Relaxed structures from a DFT study of the Cd vacancy at the Cd core of the 30° Shockley partial in CdTe (F-43m)

They can include metastable forms and reference structures, such as a clean host or a free molecule. Learned potentials proposed many of the starting structures, and made any amorphous part.

The defect in the dipole's cell (Cd287Te288, charge -2), relaxed in r2SCAN:
575
Lattice="24.8616 -22.7179 1.0841 23.4425 22.7179 -1.3517 0 0 18.5481" pbc="T T T"
Cd 33.18 11.861 -0.667
Te 30.52 10.878 -0.553
Cd 17.072 11.779 -0.554
Te 17.107 14.634 -0.555
Te 27.888 7.08 -0.462
Cd 22.487 8.001 -0.453
Cd 30.548 8.046 -0.537
Te 22.475 10.847 -0.488
Cd 25.151 11.801 -0.49
Te 25.171 14.641 -0.462
Cd 19.791 15.562 -0.469
Cd 27.848 15.61 -0.504
Cd 27.972 4.24 -0.377
Te 19.87 18.414 -0.394
Te 27.896 18.445 -0.417
Cd 22.559 19.372 -0.371
Cd 25.537 0.459 -0.152
Cd 17.451 0.375 -0.059
Te 20.362 -4.251 0.125
Te 36.601 -4.154 0.074
Cd 23.027 -3.312 0.054
Te 17.77 -8.041 0.345
Cd 36.616 -6.951 0.331
Cd 15.048 -3.25 0.344
Cd 12.419 -7.082 0.615
Te 9.739 -8.04 0.733
Te 12.401 -4.286 0.691
Cd 39.229 -3.501 0.669
Cd 7.134 -3.282 0.851
Te 39.589 -0.559 0.937
Te 47.575 -0.498 0.858
Cd 44.917 0.458 0.912
Te 7.23 -0.449 0.966
Cd 4.594 0.505 1.089
Te 4.871 3.337 1.328
Cd 7.594 4.265 1.337
Cd 39.936 4.353 1.323
Te 7.655 7.114 1.438
Te 39.926 7.164 1.41
Cd 37.214 0.704 1.547
Cd 10.373 8.003 1.548
Te 13.118 3.18 1.615
Te 37.245 3.478 1.623
Cd 34.536 8.115 1.624
Te 34.532 10.93 1.644
Cd 13.067 11.808 1.639
Te 15.759 7.039 1.732
Cd 15.777 4.174 1.78
Cd 31.953 4.259 1.839
Te 31.902 7.094 1.776
Cd 18.437 7.983 1.817
Te 18.437 10.839 1.771
Te 26.503 10.863 1.827
Cd 21.116 11.781 1.828
Cd 29.174 11.826 1.77
Te 21.149 14.629 1.847
Te 29.18 14.658 1.807
Te 21.268 3.301 1.932
Te 23.858 7.078 1.872
Cd 26.53 8.023 1.853
Cd 23.829 15.583 1.86
Te 23.891 18.426 1.943
Cd 26.574 19.402 1.908
Cd 13.595 0.311 1.988
Te 29.314 3.284 1.953
Cd 23.937 4.236 1.96
Te 34.839 -0.538 2.127
Cd 29.558 0.446 2.13
Te 26.889 -0.486 2.18
Cd 21.517 0.472 2.168
Te 18.876 -0.486 2.255
Cd 24.392 -18.445 2.445
Te 24.394 -4.252 2.377
Te 32.512 -4.245 2.396
Cd 35.258 -3.436 2.386
Cd 19.014 -3.31 2.45
Cd 27.076 -3.324 2.359
Te 21.711 -19.426 2.519
Te 24.473 -15.607 2.53
Cd 27.161 -14.648 2.5
Te 27.185 -11.808 2.521
Cd 29.877 -10.862 2.529
Te 21.789 -8.029 2.54
Te 29.869 -8.021 2.481
Cd 24.466 -7.086 2.478
Cd 32.573 -7.09 2.506
Cd 19.169 -14.628 2.624
Te 35.243 -11.855 2.609
Cd 21.826 -10.857 2.566
Te 16.375 -4.291 2.628
Te 19.149 -11.807 2.668
Te 37.943 -8.053 2.652
Cd 16.425 -7.102 2.672
Cd 13.773 -10.862 2.849
Te 13.757 -8.049 2.915
Cd 40.631 -7.159 2.861
Te 40.721 -4.298 2.956
Cd 43.415 -3.369 3.024
Cd 11.124 -3.281 3.037
Cd 8.411 -7.081 3.06
Te 8.439 -4.261 3.151
Te 43.588 -0.516 3.234
Cd 40.957 0.495 3.224
Te 11.187 -0.476 3.328
Cd 8.577 0.538 3.266
Te 3.26 -0.473 3.4
Cd 0.608 0.48 3.451
Te 41.179 3.306 3.63
Te 8.947 3.347 3.663
Cd 38.587 8.103 3.74
Cd 11.719 4.187 3.862
Te 11.698 7.051 3.892
Te 35.903 7.197 3.932
Cd 35.86 4.393 3.952
Cd 14.396 7.963 4.048
Te 14.404 10.83 3.976
Cd 33.181 11.863 3.971
Te 17.211 3.282 4.144
Cd 30.549 8.044 4.095
Te 30.521 10.876 4.082
Cd 17.086 11.766 4.093
Cd 25.152 11.803 4.147
Te 17.125 14.621 4.101
Cd 27.848 15.612 4.133
Te 33.288 3.304 4.179
Cd 19.882 4.224 4.239
Te 19.814 7.071 4.15
Te 27.888 7.083 4.174
Cd 22.491 8.008 4.187
Te 22.475 10.853 4.15
Te 25.17 14.644 4.176
Cd 19.809 15.558 4.173
Te 27.894 18.446 4.217
Te 25.307 3.297 4.291
Cd 27.968 4.245 4.261
Te 19.884 18.41 4.263
Cd 22.572 19.371 4.276
Cd 33.509 0.48 4.431
Te 14.906 -0.506 4.498
Te 22.88 -0.48 4.495
Te 30.88 -0.512 4.489
Cd 25.537 0.464 4.484
Cd 17.528 0.472 4.577
Cd 28.406 -18.436 4.736
Te 28.439 -4.256 4.693
Cd 31.14 -3.359 4.7
Cd 23.037 -3.312 4.69
Te 25.709 -19.403 4.758
Cd 20.417 -18.446 4.844
Te 28.492 -15.594 4.817
Cd 31.195 -14.657 4.846
Cd 25.841 -10.864 4.837
Te 25.818 -8.027 4.801
Cd 28.507 -7.098 4.79
Te 20.376 -4.261 4.766
Te 36.615 -4.21 4.846
Te 20.47 -15.613 4.936
Cd 23.15 -14.649 4.853
Te 23.158 -11.814 4.883
Te 31.218 -11.81 4.856
Cd 33.923 -10.895 4.932
Te 33.918 -8.036 4.862
Cd 20.44 -7.087 4.862
Cd 15.03 -3.285 4.945
Cd 17.805 -10.867 4.995
Te 17.775 -8.049 4.985
Cd 36.608 -7.086 4.955
Te 15.124 -11.799 5.156
Cd 12.421 -7.093 5.251
Te 12.397 -4.287 5.35
Cd 39.316 -3.411 5.259
Te 9.738 -8.037 5.371
Cd 7.135 -3.286 5.48
Te 47.582 -0.499 5.5
Te 7.245 -0.452 5.59
Te 39.598 -0.519 5.562
Cd 44.929 0.464 5.561
Cd 4.606 0.505 5.724
Cd 12.496 0.306 5.827
Te 4.88 3.337 5.965
Cd 7.61 4.258 5.995
Cd 39.944 4.359 5.964
Te 39.927 7.167 6.048
Te 7.66 7.109 6.085
Cd 37.225 0.731 6.2
Te 13.032 3.171 6.182
Cd 10.383 7.977 6.234
Te 37.247 3.495 6.269
Cd 34.539 8.113 6.261
Te 34.533 10.928 6.279
Cd 13.065 11.805 6.284
Cd 15.745 4.08 6.439
Te 15.735 6.975 6.378
Te 31.9 7.102 6.415
Te 18.431 10.814 6.418
Cd 29.174 11.823 6.405
Te 29.177 14.655 6.443
Cd 31.945 4.272 6.492
Te 23.862 7.079 6.509
Cd 18.406 7.953 6.461
Cd 26.533 8.024 6.492
Te 26.503 10.862 6.463
Cd 21.109 11.768 6.469
Te 21.149 14.619 6.493
Cd 23.828 15.578 6.501
Cd 26.579 19.399 6.549
Te 21.274 3.3 6.573
Te 29.311 3.287 6.592
Cd 23.941 4.237 6.6
Te 23.894 18.422 6.59
Te 26.879 -0.489 6.819
Te 34.852 -0.51 6.81
Cd 21.527 0.468 6.801
Cd 29.541 0.454 6.798
Te 18.886 -0.481 6.886
Te 24.395 -4.251 7.017
Cd 27.076 -3.325 7.005
Cd 24.393 -18.444 7.083
Cd 27.16 -14.647 7.136
Te 29.86 -8.025 7.124
Cd 24.467 -7.086 7.118
Te 32.495 -4.258 7.069
Cd 35.195 -3.38 7.138
Cd 18.999 -3.309 7.068
Te 21.711 -19.422 7.157
Te 24.472 -15.607 7.166
Te 27.181 -11.807 7.157
Cd 21.827 -10.856 7.207
Cd 29.873 -10.868 7.17
Te 21.79 -8.028 7.181
Cd 32.56 -7.114 7.176
Cd 19.172 -14.627 7.264
Te 35.245 -11.872 7.269
Te 19.15 -11.806 7.308
Te 37.941 -8.049 7.304
Cd 16.425 -7.087 7.301
Te 16.361 -4.28 7.258
Cd 13.773 -10.859 7.486
Cd 40.635 -7.154 7.5
Te 13.759 -8.047 7.554
Te 40.693 -4.289 7.586
Cd 8.406 -7.082 7.7
Cd 43.399 -3.373 7.666
Cd 11.084 -3.222 7.666
Te 8.424 -4.265 7.789
Te 43.587 -0.519 7.871
Cd 8.643 0.432 7.905
Cd 40.964 0.499 7.894
Te 3.267 -0.475 8.033
Cd 0.615 0.48 8.092
Te 11.232 -0.489 8.155
Te 8.93 3.285 8.312
Te 41.18 3.311 8.271
Cd 38.587 8.104 8.381
Cd 11.703 4.047 8.522
Te 11.708 6.958 8.549
Cd 35.855 4.392 8.609
Te 35.902 7.197 8.57
Te 14.394 10.828 8.618
Cd 33.18 11.861 8.606
Cd 14.377 7.958 8.675
Cd 30.546 8.048 8.737
Te 30.519 10.878 8.72
Cd 17.077 11.767 8.729
Te 17.113 14.625 8.742
Te 17.2 3.229 8.788
Te 33.284 3.299 8.819
Te 19.811 7.057 8.784
Te 27.886 7.081 8.812
Cd 22.487 7.999 8.823
Te 22.476 10.845 8.788
Cd 25.152 11.8 8.784
Te 25.172 14.64 8.815
Cd 19.799 15.559 8.811
Cd 27.848 15.61 8.77
Te 25.305 3.295 8.93
Cd 19.854 4.205 8.869
Cd 27.965 4.244 8.907
Te 19.866 18.41 8.904
Te 27.896 18.444 8.858
Cd 22.557 19.371 8.913
Te 14.865 -0.56 8.964
Te 22.873 -0.48 9.137
Te 30.877 -0.516 9.132
Cd 25.532 0.462 9.13
Cd 17.451 0.373 9.215
Cd 33.504 0.481 9.157
Te 28.44 -4.257 9.334
Cd 23.027 -3.313 9.328
Te 25.71 -19.402 9.395
Cd 28.407 -18.438 9.368
Te 25.818 -8.028 9.439
Cd 28.507 -7.098 9.446
Te 20.363 -4.252 9.397
Cd 31.141 -3.361 9.41
Cd 20.419 -18.444 9.486
Te 28.488 -15.594 9.453
Cd 23.153 -14.65 9.492
Cd 31.186 -14.651 9.481
Te 23.159 -11.816 9.521
Te 31.215 -11.804 9.496
Cd 25.842 -10.865 9.479
Te 33.914 -8.023 9.518
Cd 20.435 -7.078 9.5
Te 36.604 -4.199 9.508
Te 20.472 -15.613 9.575
Cd 17.803 -10.86 9.632
Cd 33.915 -10.877 9.574
Te 17.77 -8.042 9.618
Cd 36.606 -7.075 9.616
Cd 15.048 -3.251 9.618
Te 15.124 -11.798 9.792
Cd 12.419 -7.083 9.889
Cd 39.31 -3.398 9.913
Te 9.738 -8.04 10.006
Te 12.401 -4.286 9.964
Cd 7.135 -3.281 10.125
Te 47.578 -0.499 10.136
Te 39.584 -0.508 10.204
Te 7.231 -0.448 10.241
Cd 44.923 0.462 10.206
Cd 4.594 0.505 10.365
Te 4.871 3.337 10.603
Cd 7.594 4.265 10.612
Cd 39.939 4.355 10.61
Te 7.656 7.114 10.715
Te 39.926 7.165 10.686
Cd 10.374 8.002 10.828
Cd 37.194 0.72 10.858
Te 13.118 3.18 10.889
Te 37.245 3.49 10.914
Cd 34.537 8.116 10.899
Te 34.532 10.931 10.916
Cd 13.059 11.828 10.927
Te 15.76 7.038 11.01
Cd 29.174 11.827 11.044
Cd 15.777 4.173 11.055
Cd 31.942 4.273 11.134
Te 23.859 7.076 11.147
Te 31.899 7.103 11.051
Cd 18.438 7.982 11.095
Cd 26.53 8.023 11.13
Te 18.439 10.837 11.053
Te 26.504 10.862 11.101
Cd 21.118 11.779 11.104
Te 21.15 14.627 11.129
Te 29.181 14.658 11.081
Cd 23.829 15.582 11.137
Te 21.267 3.299 11.206
Te 29.31 3.28 11.228
Cd 23.937 4.234 11.239
Te 23.892 18.425 11.222
Cd 26.575 19.402 11.184
Cd 13.595 0.309 11.261
Cd 21.517 0.47 11.443
Te 18.876 -0.488 11.528
Te 26.883 -0.489 11.454
Te 34.845 -0.54 11.477
Cd 29.552 0.445 11.462
Te 24.391 -4.253 11.65
Cd 27.073 -3.326 11.647
Cd 24.394 -18.444 11.721
Te 32.519 -4.238 11.738
Cd 19.014 -3.312 11.723
Te 21.712 -19.423 11.796
Te 24.474 -15.607 11.805
Cd 27.162 -14.647 11.777
Te 27.184 -11.807 11.796
Cd 21.826 -10.857 11.843
Cd 29.875 -10.861 11.816
Te 21.788 -8.029 11.814
Te 29.865 -8.02 11.769
Cd 24.466 -7.086 11.756
Cd 19.17 -14.627 11.902
Te 35.242 -11.856 11.901
Te 19.148 -11.806 11.943
Cd 16.425 -7.103 11.946
Cd 32.565 -7.082 11.852
Te 16.375 -4.292 11.901
Cd 35.281 -3.442 11.915
Te 37.922 -8.029 11.965
Cd 13.773 -10.863 12.125
Cd 40.614 -7.136 12.138
Te 13.756 -8.05 12.189
Te 40.665 -4.277 12.243
Cd 8.412 -7.081 12.333
Cd 43.369 -3.374 12.31
Cd 11.125 -3.282 12.311
Te 8.44 -4.261 12.424
Te 43.572 -0.519 12.509
Cd 8.578 0.539 12.54
Te 11.187 -0.477 12.602
Cd 40.938 0.483 12.569
Te 3.259 -0.473 12.675
Cd 0.607 0.48 12.731
Te 8.948 3.347 12.938
Te 41.181 3.305 12.91
Cd 38.586 8.102 13.02
Cd 11.72 4.188 13.137
Te 11.7 7.051 13.169
Te 35.9 7.202 13.206
Cd 33.181 11.864 13.245
Cd 35.844 4.396 13.25
Cd 14.394 7.973 13.322
Te 14.4 10.838 13.253
Te 17.212 3.28 13.418
Te 33.279 3.295 13.45
Te 19.815 7.07 13.426
Te 27.888 7.08 13.448
Cd 30.547 8.049 13.374
Te 22.477 10.851 13.426
Te 30.52 10.88 13.357
Cd 17.078 11.783 13.366
Cd 25.153 11.802 13.422
Te 17.109 14.636 13.374
Cd 19.793 15.562 13.446
Cd 27.849 15.612 13.407
Cd 19.882 4.222 13.515
Cd 27.97 4.241 13.545
Cd 22.492 8.007 13.463
Te 25.172 14.643 13.451
Te 19.87 18.412 13.533
Te 27.897 18.446 13.49
Cd 22.558 19.371 13.548
Te 25.308 3.294 13.566
Te 14.906 -0.508 13.771
Te 22.878 -0.481 13.77
Te 30.895 -0.539 13.764
Cd 25.538 0.459 13.767
Cd 17.528 0.47 13.851
Cd 33.533 0.482 13.876
Te 25.709 -19.403 14.034
Cd 28.405 -18.435 14.011
Te 20.374 -4.262 14.04
Te 28.44 -4.252 13.967
Cd 23.035 -3.313 13.965
Cd 20.415 -18.445 14.124
Te 28.493 -15.593 14.092
Cd 31.195 -14.652 14.122
Cd 23.151 -14.649 14.129
Te 31.222 -11.807 14.133
Cd 25.842 -10.864 14.116
Te 25.815 -8.028 14.076
Cd 20.439 -7.087 14.137
Cd 28.503 -7.088 14.087
Cd 31.165 -3.409 14.142
Te 20.471 -15.613 14.212
Te 23.158 -11.815 14.158
Cd 33.92 -10.858 14.219
Te 33.925 -8.017 14.168
Cd 36.585 -6.906 14.241
Cd 15.031 -3.286 14.219
Cd 17.804 -10.867 14.271
Te 17.774 -8.049 14.26
Te 15.124 -11.799 14.431
Te 36.435 -4.105 14.378
Cd 12.422 -7.093 14.525
Cd 39.138 -3.431 14.529
Te 9.738 -8.036 14.644
Te 12.398 -4.287 14.624
Cd 7.137 -3.285 14.754
Te 39.52 -0.511 14.836
Te 47.572 -0.499 14.774
Cd 44.914 0.456 14.84
Te 7.245 -0.451 14.864
Cd 4.606 0.506 14.998
Cd 12.497 0.305 15.101
Te 4.881 3.337 15.239
Cd 39.946 4.355 15.246
Cd 7.61 4.26 15.269
Te 39.929 7.167 15.324
Te 7.662 7.109 15.359
Cd 37.099 0.733 15.479
Te 13.034 3.17 15.456
Te 37.252 3.503 15.543
Cd 10.382 7.987 15.508
Cd 34.538 8.116 15.536
Te 15.736 6.975 15.647
Te 34.533 10.932 15.553
Cd 13.056 11.849 15.552
Cd 15.745 4.082 15.712
Te 31.9 7.106 15.688
Cd 18.405 7.959 15.733
Te 18.429 10.819 15.686
Te 26.504 10.861 15.738
Cd 21.106 11.771 15.741
Cd 29.174 11.824 15.682
Te 29.178 14.655 15.718
Te 21.276 3.299 15.848
Cd 31.951 4.273 15.766
Te 23.863 7.077 15.784
Cd 26.534 8.023 15.767
Te 21.145 14.621 15.762
Cd 23.825 15.579 15.773
Cd 26.578 19.399 15.82
Te 29.316 3.277 15.864
Cd 23.944 4.235 15.875
Te 23.895 18.422 15.856
Te 34.88 -0.734 16.027
Te 26.886 -0.492 16.092
Cd 29.563 0.434 16.064
Cd 21.527 0.467 16.077
Te 18.886 -0.481 16.161
Te 24.388 -4.253 16.291
Te 32.734 -4.147 16.33
Cd 18.999 -3.309 16.343
Cd 27.073 -3.333 16.276
Te 21.71 -19.427 16.433
Cd 24.389 -18.444 16.358
Te 24.474 -15.607 16.44
Cd 27.161 -14.643 16.411
Te 27.189 -11.804 16.432
Cd 29.881 -10.848 16.445
Te 29.881 -8.011 16.397
Cd 24.465 -7.086 16.392
Cd 32.542 -6.932 16.437
Cd 19.171 -14.627 16.54
Te 35.248 -11.868 16.541
Cd 21.827 -10.856 16.481
Te 21.788 -8.029 16.456
Te 16.362 -4.28 16.533
Te 19.15 -11.807 16.582
Te 37.917 -8.024 16.564
Cd 16.425 -7.086 16.576
Cd 13.773 -10.858 16.761
Te 13.759 -8.046 16.828
Cd 40.594 -7.11 16.763
Te 40.659 -4.259 16.835
Cd 43.354 -3.376 16.927
Cd 11.085 -3.222 16.94
Cd 8.407 -7.083 16.974
Te 8.424 -4.265 17.063
Te 43.56 -0.519 17.142
Cd 40.913 0.469 17.147
Cd 8.643 0.432 17.179
Te 3.265 -0.475 17.306
Te 11.232 -0.49 17.428
Cd 0.612 0.479 17.362
Te 41.176 3.289 17.546
Te 8.93 3.284 17.585
Cd 38.585 8.104 17.653
Cd 11.703 4.047 17.794
Te 11.709 6.957 17.82
Te 35.9 7.201 17.846
Cd 35.847 4.394 17.865
Cd 14.377 7.96 17.943
Te 14.395 10.826 17.874
Te 17.201 3.23 18.062
Te 33.288 3.282 18.08
Cd 19.855 4.207 18.142
Te 19.811 7.059 18.056
Te 14.865 -0.559 18.239
Cd 33.553 0.434 18.209
Te 25.31 3.294 18.205
Te 22.876 -0.479 18.413
Te 30.897 -0.526 18.393
Cd 31.163 -3.41 18.494
Cd 28.406 -18.435 18.642
Te 28.439 -4.255 18.605
Te 25.71 -19.403 18.668
Te 28.49 -15.592 18.726
Cd 25.843 -10.866 18.749
Te 25.817 -8.03 18.712
Te 33.934 -7.996 18.748
Cd 28.506 -7.093 18.698
Cd 20.408 -18.452 18.759
Te 20.471 -15.618 18.848
Cd 23.15 -14.653 18.765
Cd 31.188 -14.644 18.752
Te 23.16 -11.818 18.795
Te 31.225 -11.799 18.765
Cd 33.92 -10.834 18.832
Cd 20.435 -7.077 18.774
Cd 17.803 -10.86 18.906
Te 15.124 -11.797 19.067
